PtTeSe4 (space group No. 2), two-dimensional structure, 1-layer by r2SCAN+D3(BJ) → theoretical VBM–CBM gap 0.68 eV
double perovskite Cs2AgAuCl6(100) (space group No. 139), d_slab = 10.8 Å by HSE → ionization potential 7.02 eV
ThAu2Si2(100) (space group No. 139), d_slab = 6.5 Å by r²SCAN → mean density of states in a window of roughly ±0.2 eV centred on EF 0.499 states/eV per atom
Co3Zn (space group P-6m2), (11-20) surface, 6.3 Å film by HSE12s (remark: doubtful: it includes the strain energy of another functional's geometry) → surface energy per unit area 0.97 J/m^2
Bi3Sb3Se2Te7 (space group No. 156), point defect S_Te (site 7 of 7), 1/21 substitution by vdW-DF2 → theoretical maximum gap around the Fermi energy 0.282 eV, theoretical E_LUMO − E_HOMO 0.282 eV
β-Y2Si2O7 (space group No. 12), point defect Bi_Y, 1/6 substitution by MN15 → theoretical maximum gap around the Fermi energy 6.936 eV, theoretical E_LUMO − E_HOMO 6.936 eV
Mg2Cd2S3Te (space group No. 160), point defect V_Te^{0}, 32-atom supercell, elemental reference states by PET-OMat-S (machine-learned potential) → formation enthalpy 2.86 eV
Y6Al2N(111) (space group No. 225), d_slab = 21.9 Å by r2SCAN+SOC (remark: doubtful: it includes the strain energy of another functional's geometry) → surface energy per unit area 1.10 J/m^2
Ta2Pt3S2Se8 (space group No. 2), point defect Nb_Ta, 1/4 substitution by r2SCAN+D3(BJ) → mean density of states in a window of roughly ±0.4 eV centred on EF 0.275 states/eV per atom
TlIn5S6 (space group No. 11), point defect Cd_In (site 4 of 5), 1/20 substitution by r²SCAN → total spin magnetic moment of the cell 1 μ_B, maximum local spin moment 0.114 μ_B
NbW2Mo3 (space group Cmmm) by r²SCAN → mean density of states in a window of roughly ±0.4 eV centred on EF 0.446 states/eV per atom
Ti3In, (001)-oriented film, ~10 Å slab cut parallel to {10-10} of the hexagonal parent structure, with Ga occupying the outermost In sites by r²SCAN → work function 4.04 eV
Ga2Al3As3Sb2(100) (space group No. 119), d_slab = 4.2 Å by HSE → mean nearest-neighbour (NN) spacing 2.463 Å, height difference between the highest and lowest nuclei in the film 3.718 Å, minimum nearest-neighbour distance 2.387 Å
SnSTe (space group No. 74), point defect V_Te^{0}, 36-atom supercell, elemental reference states by r2SCAN+rVV10 (remark: doubtful: it includes the strain energy of another functional's geometry) → formation enthalpy 0.94 eV
GaAl4As2Sb3 (space group No. 119) by DFT-LDA → theoretical smallest direct gap 0.858 eV
cubic BAs (space group F-43m), Hg substituting for B, 1 in 16 by TM (remark: doubtful: it includes the strain energy of another functional's geometry) → substitution energy 3.41 eV
AuCuF6(110) (space group No. 14), d_slab = 8.6 Å by GGA-PBEsol → work function 7.79 eV
Sc5Se4 (space group No. 87), point defect V_Se^{0}, 27-site supercell by r²SCAN → mean density of states in a window of roughly ±0.4 eV centred on EF 0.872 states/eV per atom
wolframite-type InTaO4, point defect Ir_Ta, 1/4 substitution by RS-DDH (remark: doubtful) → theoretical maximum gap around the Fermi energy 1.981 eV
Sr3Mg2(110) (space group No. 123), d_slab = 11.8 Å by r²SCAN → mean nearest-neighbour (NN) spacing 3.572 Å, height difference between the highest and lowest nuclei in the film 9.091 Å, minimum nearest-neighbour distance 3.469 Å
Pd2PtF9 (space group No. 150) by optB86b-vdW → mean density of states in a window of roughly ±0.4 eV centred on EF 0.689 states/eV per atom
LiBa2AgP2 (space group No. 187), point defect Pd_Li, 1/4 substitution by GGA-PBEsol (remark: doubtful) → total spin magnetic moment of the cell 0.313 μ_B, maximum local spin moment 0.075 μ_B
IrFe6Ru2 (space group Immm) by GGA-PBEsol (remark: doubtful) → mean density of states in a window of roughly ±0.4 eV centred on EF 1.296 states/eV per atom, spin polarization ratio near the Fermi energy -10.93 %, maximum local spin moment 1.618 μ_B, E_mix (ref. IrRu8 and IrFe8, both I4/mmm) 18.71 meV per atom
CdZn4Te5(100) (space group No. 82), d_slab = 4.9 Å by HSE → theoretical VBM–CBM gap 2.71 eV
Cu2ZnSnO4 (space group No. 12), point defect V_Sn^{0}, 32-site supercell by DD-RSH-CAM (remark: doubtful) → theoretical maximum gap around the Fermi energy 0.346 eV
LaHS2 (space group No. 11) by optB88-vdW → volume per atom 22.4 Å3/atom
Sc3Ir2CoSn3 (space group P-62m), neutral Sc vacancy, 27-atom cell, from the pure elements by GGA-PBEsol → formation enthalpy 3.75 eV
NbRu2Cu (space group No. 123), point defect Ag_Ru, 1/16 substitution by PET-OMat-S (machine-learned potential) → substitution energy 0.52 eV
B2PN (space group Amm2) by DFT-LDA → E_mix (ref. BN and BP, both Fmm2) 398.6 meV per atom
AgInGa2 (space group No. 123) by r²SCAN → a-axis lattice constant 3.077 Å, c-axis length 8.277 Å
Hf2SnS3Se3 (space group No. 156), point defect In_Sn, 1/4 substitution by rMS-RPBEl (remark: doubtful: it includes the strain energy of another functional's geometry) → substitution energy 0.78 eV
Mg2In7(0001) (space group No. 162), d_slab = 21.9 Å by GGA-PBEsol → surface energy per unit area 0.60 J/m^2